Computed values

gaseous CoHCl2, name: dichlorohydridocobalt by binary-encounter-Bethe (BEB) theory on G0W0 levels//ωB97X-D3(BJ) (remark: not checked against measurements) -> ionization rate constant Kiz for Maxwellian electrons at Te = 2 eV 1.7e-16 m³/s, ionization rate constant Kiz for Maxwellian electrons at Te = 3 eV 1.7e-15 m³/s, ionization rate constant Kiz for Maxwellian electrons at Te = 5 eV 1.2e-14 m³/s, ionization rate constant Kiz for Maxwellian electrons at Te = 10 eV 6.7e-14 m³/s
gas-phase formation of Hf(CH3O)3Cl and HCl from Hf(CH3O)2Cl2 and CH3OH by protonolysis by transition-state theory with Eckart tunneling on ωB97M-V//ωB97X-D3(BJ) (remark: this method missed its lab check on rates) -> log10(k∞/cm³ molecule⁻¹ s⁻¹) at 100 °C -16.2, log10(k∞/cm³ molecule⁻¹ s⁻¹) at 200 °C -15.9, log10(k∞/cm³ molecule⁻¹ s⁻¹) at 300 °C -15.6, log10(k∞/cm³ molecule⁻¹ s⁻¹) at 400 °C -15.4
3-layer stack of α-In2Se3-type Ga2Se3 (fourfold side up) in AcBbA BaCcB CbAaC stacking, stacking written from the bottom layer up, anion sites capitalized by optB86b-vdW (remark: not checked against measurements; rough, as the gap is nearly or fully closed) -> absolute VBM position (referenced to the vacuum above) -4.027 eV, CBM energy referenced to the top-surface vacuum level -4.122 eV
pristine β-Ga2O3(010), surface Ga atom (bonded to H and 3 O; 0.1 Å above the adsorbate-free surface's top heavy atom) beside reacted GeH4 (split into GeH3 (on O) and H (on Ga)), adsorbed at a surface density of 0.73 × 10¹⁴ per cm² by r²SCAN ΔSCF on r²SCAN+rVV10 geometries (remark: its lab check passed, but had no case like this; the surface is metastable, as it has a lower form; other products may be lower) -> binding energy offset of the gallium 2p3/2 photoemission peak from the substrate's own peak -0.05 eV, initial-state contribution to the Ga 2p3/2 core-level shift relative to the substrate peak 0.03 eV, final-state term of ΔEB(Ga 2p3/2) relative to the substrate peak -0.08 eV
HfO2(-111) (monoclinic, hydroxylated, terminal OH 2.3/nm², bridging OH 2.3/nm²), band of the Hf-F stretch of F bonded to Hf and Mo (3 modes per cell) at the reacting site after the step O-H* + MoF6 → O-MoF5* + HF, slab model with a cell area of 1.3 nm² by DFT (PBEsol) (remark: other bonds also changed, which the equation doesn't show; the product may have lower forms) -> average interatomic distance in the bonds that stretch 2.089 Å
hydroxylated wurtzite ZnO(0001) surface with 5.6 OH per nm² in bridge sites, Zn atom (in C2H5OZn; bonded to O, and to 2 O of the surface) of the adsorbed product of the step O-ZnEt* + N2O → O-Zn(OEt)* + N2 (earlier: ZnEt2 binds at O-H and loses Et as C2H6), adsorbed at a surface density of 0.92 × 10¹⁴ per cm² by r²SCAN ΔSCF on r²SCAN+rVV10 geometries (remark: not checked against measurements; the slab has an unscreened polarization field; the product may have lower forms) -> Zn 2p3/2 core-level shift vs. Zn bonded to 2 C in gas-phase diethylzinc -3.65 eV, initial-state part of the Zn 2p3/2 shift (relative to Zn bonded to 2 C in gaseous ZnEt2) -2.65 eV, final-state (screening) part of the Zn 2p3/2 shift (relative to Zn bonded to 2 C in gaseous ZnEt2) -1.00 eV
beta-trisilicon tetranitride (space group P63/m), complex of a C-on-Si substitution and a C-on-Si substitution, spin magnetic moments of 0 and 1 μB in charge states 0 and -1, respectively, metastable in charge state 0 by r²SCAN + one-dimensional multiphonon theory with HSE06 coupling (remark: one charge is never the lowest (negative U); the pair isn't bound at some charges; other routes probably dominate; such values missed their lab check badly, and real capture can be far faster) -> σn (direct multiphonon, 300 K, q = 0) 2.4e-21 cm², direct non-radiative multiphonon capture cross-section for holes at 300 K, defect initially in charge state -1 4.6e-18 cm²
adsorbed N atom on Ge(100)-2×1 with each dimer capped by one SH and one H and all SH groups along one side of the row, adsorbate surface density 0.78 × 10¹⁸ m⁻² by r²SCAN+rVV10 (remark: at best metastable, as a reacted form is lower in r2SCAN+rVV10; a bond of the surface opens) -> E_def,surf 0.97 eV, interaction energy between the distorted adsorbate and distorted surface -4.31 eV, adsorption energy contribution from nonlocal vdW correlation -0.10 eV, ΔZPVE upon adsorption 0.08 eV, maximum harmonic frequency of the adsorbate 831 cm^-1
interstitial H in amorphous Al-Sn-Zn oxide (Al:Sn:Zn = 1:2:4), mean over sites by DD-PBE0 (remark: a learned potential made the glass; not checked against measurements; some of its traps are shallow in r2SCAN, and may ionise in a larger cell) -> total energy of the O–H configuration with two electrons trapped nearby minus that of the hydride, both at charge -1 -0.74 eV
wurtzite aluminium nitride, complex of H in an interstitial position and a Ca-on-Al substitution, spin magnetic moments of 0 and 1 μB in charge states 0 and -1, respectively, metastable in charge state -1 by DD-r²SCAN (remark: one charge is never the lowest (negative U); from an extrapolated curve; such values missed their lab check) -> relaxation energy in charge state -1, from the equilibrium geometry of charge state 0 1.62 eV
amorphous In-Ga oxide (In:Ga = 1:5), Ga atom (bonded to 4 O; 2.74 Å from the defect) at an O vacancy (charge +2; the missing O was bonded to 2 Ga; nearest metals Ga at 2.7 Å, Ga at 2.7 Å, Ga at 2.9 Å, Ga at 2.9 Å and Ga at 3.4 Å) by DFT (r2SCAN) (remark: such values missed their lab check; a learned potential made the glass; includes a lasting rearrangement of the glass; the sign means little, as η is near 1) -> ⁷¹Ga quadrupole coupling C_Q (eQV_zz/h) -31.7 MHz, quadrupole asymmetry parameter η 0.91
Ru (ruthenium metal) (space group P63/mmc), interstitial O paired with F sitting off-centre in the Ru vacancy, 96-site supercell, F–O distance 2.15 Å, no shared host neighbors, F coordinated by 3 Ru and O by 3 Ru by PBEsol on rescaled r²SCAN geometries (remark: not checked against measurements; may include binding to the vacancy beside F; the interaction reaches far, so further shells and periodic images may matter) -> Eb (positive if bound) 2.260 eV
gas-phase ion-pair formation e⁻ + W(CO)4(NCMe) → W(CO)3(NCMe)⁻ (rearranged) + CO⁺ + e⁻, NCMe: acetonitrile by ωB97M-V//ωB97X-D3(BJ) (remark: not checked against measurements) -> thermodynamic threshold (T = 0 K) 13.97 eV
InGaZnO4 in a low-density amorphous state at 4.75 g/cm³, Zn atom (bonded to 4 O; 2.47 Å from the defect) at an O vacancy (charge +2; the missing O was bonded to 1 In and 3 Zn; nearest metals Zn at 2.0 Å, Zn at 2.5 Å, In at 2.5 Å, Zn at 2.9 Å and Zn at 3.2 Å) by LAK on r²SCAN geometries (remark: such values missed their lab check; a learned potential made the glass) -> zinc-67 quadrupolar coupling C_Q -40.5 MHz
In-Zn-O in the amorphous phase (In:Zn at. ratio 2:1), O atom (bonded to 3 In and 1 Zn; 2.85 Å from the defect) at an O vacancy holding one H (charge +1; as H on metal; the missing O was bonded to 3 In and 1 Zn; nearest metals In at 2.0 Å, Zn at 2.2 Å, In at 2.2 Å, In at 2.7 Å and Zn at 3.3 Å) by DFT (r2SCAN) (remark: not checked against measurements; a learned potential made the glass; without the cell's charged background, about 0.2 eV higher per unit of positive charge; with the core hole its sign may differ) -> O 1s XPS binding energy shift (initial-state approximation) referenced to the mean of all O sites in the defect-free film 0.22 eV, initial-state contribution to the O 1s binding energy shift, referenced to the same atom with no defect present -0.04 eV
In-Ga-O in the amorphous phase (In:Ga at. ratio 1:2), O atom (neighbours Ga at 1.78 Å (which has 3 O), Ga at 1.88 Å (5 O), Ga at 2.01 Å (5 O); 2.45 Å from the defect) at an O vacancy holding one H (charge +1; as H on metal; the missing O was bonded to 2 Ga; nearest metals Ga at 1.8 Å, Ga at 2.0 Å, Ga at 2.7 Å, In at 3.3 Å and In at 3.6 Å) by r²SCAN ΔSCF (remark: not checked against measurements; a learned potential made the glass; without the cell's charged background, about 0.2 eV higher per unit of positive charge) -> O 1s BE shift vs. mean O BE of the defect-free film 0.21 eV